With HSE06 on r2SCAN geometries, we obtain for interstitial H in the core of the full 60° dislocation of Si (silicon) (space group Fd-3m, No. 227) (Burgers vector 1/2⟨110⟩, line along ⟨110⟩, glide plane (111), core structure: glide set, with a 5/7 ring and its core atoms paired along the line, one defect per 15.4 Å of line) (remark: the same calculation in r2SCAN missed its lab check) a dislocation binding energy for a Fermi level 0.23 eV above the valence band maximum, positive if attractive of 0.61 eV and a dislocation binding energy for a Fermi level 0.73 eV above the valence band maximum, positive if attractive of 0.89 eV. With r²SCAN, we obtain for the As vacancy at the As core of the sessile vacancy-type Frank partial in GaAs (gallium arsenide) (space group F-43m, No. 216) ((111) stacking fault bounded by a 1/3⟨111⟩ partial running along ⟨110⟩, minimum-energy core found, linear defect density 1 per 16.0 Å) (remark: this method missed its lab check in Si; includes the potential of a charged line, which depends on the cell; may include the metastable core's own relaxation) a defect–dislocation binding energy for q = +1, positive for attraction of 2.93 eV and a defect–dislocation binding energy for q = -1, positive for attraction of 2.88 eV. Calculations on Nb on Ta's site at the 1/2⟨111⟩ screw dislocation in Ta (space group Im-3m) (Burgers vector 1/2⟨111⟩, line along ⟨111⟩, one defect per 8.5 Å of line) with GGA-PBEsol (remark: the same calculation in r2SCAN missed its lab check; only the best place tried, as it's hardly bound or is repelled) yield a binding energy to the dislocation (positive = attractive) of 0.02 eV. Calculations on tin on the aluminum sublattice at a threading screw dislocation with b = [0001] in AlN (aluminum nitride) (space group P63mc, No. 186) (Burgers vector b = [0001], ξ ∥ [0001], most stable core structure found, defect spacing of 10.0 Å along the dislocation line) with dielectric-dependent r2SCAN hybrid on r2SCAN geometries (remark: the same calculation in r2SCAN missed its lab check in Si) yield a defect–dislocation binding energy for q = +1, positive for attraction of 1.46 eV. With r2SCAN on PBEsol geometries, we obtain for Pt on Al's site at the 1/2⟨110⟩ 60° dislocation in Al (space group Fm-3m) (Burgers vector 1/2⟨110⟩, line along ⟨110⟩, glide plane (111), one defect per 8.5 Å of line) (remark: this method missed its lab check) a binding energy to the dislocation (positive = attractive) of 0.25 eV. Calculations on Be_Si at the Si core of the basal-plane 90° Shockley partial dislocation in SiC (silicon carbide) (space group P63mc, No. 186) (4H polytype, Burgers vector 1/3⟨1-100⟩, line along ⟨11-20⟩, glide plane (0001), core structure: glide set, with the double-period reconstruction, one defect per 12.3 Å of line) with r²SCAN (remark: this method missed its lab check in Si) yield a binding energy to the dislocation (positive = attractive) for a mid-gap Fermi level, charge state 0 at the core and -2 in the bulk of 1.86 eV, a defect–dislocation binding energy for q = 0, positive for attraction of 3.52 eV, a defect–dislocation binding energy for q = -1, positive for attraction of 1.82 eV and a defect–dislocation binding energy for q = -2, positive for attraction of 0.29 eV. Calculations on Au solute substituting for W at the edge dislocation with Burgers vector 1/2⟨111⟩ in W (tungsten) (space group Im-3m, No. 229) (b = 1/2⟨111⟩, ξ ∥ ⟨112⟩, (110) glide plane, defect repeated periodically every 7.7 Å along the line) with r2SCAN on PBEsol geometries (remark: this method missed its lab check) yield a binding energy to the dislocation (positive = attractive) of 1.56 eV. Calculations on O on C's site at the Lomer edge dislocation in C (space group Fd-3m) (Burgers vector 1/2⟨110⟩, line along ⟨110⟩, glide plane (001), core structure: 5/7 ring, one defect per 10.1 Å of line) with r²SCAN (remark: this method missed its lab check in Si; the crystal between the cell's cores is strongly sheared) yield a defect–dislocation binding energy for q = 0, positive for attraction of 4.18 eV, a defect–dislocation binding energy for q = +1, positive for attraction of 3.11 eV and a defect–dislocation binding energy for q = -1, positive for attraction of 5.03 eV. With HSE06 on r2SCAN geometries, we obtain for Al-site Cu at the 90° As-core Shockley partial in AlAs (aluminum arsenide) (space group F-43m, No. 216) (Burgers vector 1/6⟨112⟩, line along ⟨110⟩, glide plane (111), core structure: glide set, with the double-period reconstruction, one defect per 16.1 Å of line) (remark: the same calculation in r2SCAN missed its lab check in Si; includes the potential of a charged line, which depends on the cell) a binding energy to the dislocation (positive = attractive) for a mid-gap Fermi level, charge state -2 at the core and -1 in the bulk of 1.40 eV, a defect–dislocation binding energy for q = -1, positive for attraction of 0.15 eV and a defect–dislocation binding energy for q = -2, positive for attraction of 1.40 eV. With GGA-PBEsol, we obtain for Au on Pt's site at the 1/2⟨110⟩ 60° dislocation in Pt (space group Fm-3m) (Burgers vector 1/2⟨110⟩, line along ⟨110⟩, glide plane (111), one defect per 8.3 Å of line) (remark: the same calculation in r2SCAN missed its lab check in other metals) a binding energy to the dislocation (positive = attractive) of 0.25 eV. Calculations on substitutional Ti on the Au site at the 1/2⟨110⟩ 60° dislocation in Au (gold) (space group Fm-3m, No. 225) (b = 1/2⟨110⟩, ξ ∥ ⟨110⟩, (111) glide plane, defect repeated periodically every 8.7 Å along the line) with r2SCAN on PBEsol geometries (remark: this method missed its lab check in other metals; only the best place tried, as it's hardly bound or is repelled) yield a binding energy to the dislocation (positive = attractive) of -0.06 eV. With r2SCAN on PBEsol geometries, we obtain for Ir_Nb at the 1/2⟨111⟩ screw dislocation in Nb (niobium) (space group Im-3m, No. 229) (b = 1/2⟨111⟩, line direction ⟨111⟩, defect spacing of 8.5 Å along the line) (remark: this method missed its lab check in other metals; only the best place tried, as it's hardly bound or is repelled) a binding energy to the dislocation (positive = attractive) of -0.07 eV. Calculations on Ga-site Si in the core of the 90° Ga-core Shockley partial in GaP (gallium phosphide) (space group F-43m, No. 216) (Burgers vector 1/6⟨112⟩, line along ⟨110⟩, glide plane (111), core structure: glide set, with the double-period reconstruction, one defect per 15.4 Å of line) with HSE06 on r2SCAN geometries (remark: the same calculation in r2SCAN missed its lab check in Si; includes the potential of a charged line, which depends on the cell) yield a defect–dislocation binding energy for q = +1, positive for attraction of 0.77 eV. With RPBE on PBEsol geometries, we obtain for Hf solute substituting for Ag at the edge dislocation with Burgers vector 1/2⟨110⟩ in Ag (silver) (space group Fm-3m, No. 225) (b = 1/2⟨110⟩, ξ ∥ ⟨112⟩, (111) glide plane, defect repeated periodically every 9.9 Å along the line) (remark: the same calculation in r2SCAN missed its lab check) a binding energy to the dislocation (positive = attractive) of 0.00 eV. Calculations on Zn-site Cu at the 30° Se-core Shockley partial in ZnSe (zinc selenide) (space group F-43m, No. 216) (b = (1/6)⟨112⟩, line along ⟨110⟩, gliding on (111), most stable core structure found, 16.0 Å of dislocation line per defect) with r²SCAN (remark: this method missed its lab check in Si; the core shifts or is rebuilt, so it depends on the defects' spacing; includes the potential of a charged line, which depends on the cell) yield a defect–dislocation binding energy for q = +1, positive for attraction of 1.28 eV and a defect–dislocation binding energy for q = -1, positive for attraction of -0.22 eV. With r²SCAN, we obtain for Ga-site B at the 30° Sb-core Shockley partial in GaSb (gallium antimonide) (space group F-43m, No. 216) (Burgers vector 1/6⟨112⟩, line along ⟨110⟩, glide plane (111), core structure: glide set, with its core atoms paired along the line, one defect per 17.3 Å of line) (remark: this method missed its lab check in Si) a dislocation binding energy for a Fermi level 0.09 eV above the valence band maximum, positive if attractive of 0.25 eV and a dislocation binding energy for a Fermi level 0.36 eV above the valence band maximum, positive if attractive of 0.25 eV. With dielectric-dependent r2SCAN hybrid on r2SCAN geometries, we obtain for In-site Ni in the core of the 30° In-core Shockley partial in InP (indium phosphide) (space group F-43m, No. 216) (Burgers vector 1/6⟨112⟩, line along ⟨110⟩, glide plane (111), core structure: glide set, with its core atoms paired along the line, one defect per 16.7 Å of line) (remark: the same calculation in r2SCAN missed its lab check in Si) a dislocation binding energy (positive = attractive), E_F at 65% of the gap above the VBM, charge 0 at the core and -1 in the bulk of 0.59 eV. With HSE06 on r2SCAN geometries, we obtain for S substituting for Zn at the core of the S-core 30° Shockley partial of ZnS (zinc sulfide) (space group F-43m, No. 216) (Burgers vector 1/6⟨112⟩, line along ⟨110⟩, glide plane (111), core structure: glide set, unreconstructed, one defect per 15.2 Å of line) (remark: the same calculation in r2SCAN missed its lab check in Si; the clean core has a lower form, which was corrected for; the core shifts or is rebuilt, so it depends on the defects' spacing) a dislocation binding energy for a Fermi level 1.42 eV above the valence band maximum, positive if attractive of 1.78 eV and a dislocation binding energy for a Fermi level 3.14 eV above the valence band maximum, positive if attractive of 0.22 eV. Calculations on Cr_Ge at the perfect screw dislocation in Ge (germanium) (space group Fd-3m, No. 227) (Burgers vector 1/2⟨110⟩, line along ⟨110⟩, core structure: glide set, reconstructed with a double period, one defect per 16.1 Å of line) with r²SCAN (remark: this method missed its lab check in Si) yield a dislocation binding energy for a Fermi level 0.05 eV above the valence band maximum, positive if attractive of 0.92 eV and a dislocation binding energy for a Fermi level 0.15 eV above the valence band maximum, positive if attractive of 1.02 eV.